First-principles data

When Sr substituting for Ga (Sr_Ga) in wurtzite GaN in P6_3mc (spin-1/2 center with charge 0, near-Cs symmetry) is calculated with DD-PBE0 on HSE06 geometries, the total net spin on gallium atoms is -0.02 electrons, the total net spin on nitrogen atoms is 0.97 electrons and the total net spin on strontium atoms is 0.05 electrons.